Simulation summary

LaH2Cl in P6/mmm / DFT-PBEsol / min. optical phonon freq. at Γ (imag. as negative): -68.57 cm⁻¹
intermetallic ThAu2 in P6/mmm / DFT-PBEsol / min. optical phonon freq. at Γ (imag. as negative): 66.18 cm⁻¹